{"compound": "TiZrMg2O6", "space_group": "Pmm2, No. 25", "method": "HSEsol", "calculated Eg^dir [eV]": 4.548}
{"compound": "Ag6MnFe2O6", "space_group": "C2/c", "method": "r2SCAN meta-GGA", "magnetization M [μB per atom]": 0.00}
{"compound": "NaLi3C2O6", "space_group": "C2/m", "system": "at 4 GPa", "method": "DFT (PBE)", "maximum first-shell O–neighbour separation r_max [Å]": 1.303, "relative volume variation [%]": -15.53}
{"compound": "GaIn2N3", "space_group": "P-3m1", "system": "on the lattice of AlIn2N3", "method": "DFT (PBE)", "modulus of rigidity (Hill average) [GPa]": 104.7, "E_VRH [GPa]": 268.6, "c11 [GPa]": 349.7, "c12 [GPa]": 156.3, "c13 [GPa]": 108.5}
{"compound": "Ru2CaSrO6", "space_group": "I-42m, No. 121", "method": "r2SCAN meta-GGA", "electronic density of states near the Fermi level (within about 0.2 eV) [states/eV per atom]": 0.275, "spin polarisation in the vicinity of the Fermi level [%]": -95.62, "largest local spin magnetic moment μ_spin [μ_B]": 1.429}
{"compound": "MoNbSe3Te", "space_group": "P3m1, No. 156", "method": "DFT-LDA", "electronic density of states near the Fermi level (within about 0.2 eV) [states/eV per atom]": 0.610}
{"compound": "cubic gallium nitride", "system": "under biaxial strain of +1% in the (110) plane", "method": "r²SCAN+D4", "reciprocal of the direction-averaged inverse hole effective mass [m0]": 0.377, "E(ε) − E(0) [meV atom⁻¹]": 2.940, "average of the two in-plane principal stresses (tension taken as positive) [GPa]": 4.253, "experiment": "unstrained GaN (wurtzite, P63mc): hole mass = 0.8 m_e (approximate)"}
{"compound": "CoZnTe2", "space_group": "P-4m2", "system": "+3% biaxial strain in the (001) plane", "method": "B3LYP", "largest local spin magnetic moment μ_spin [μ_B]": 2.273}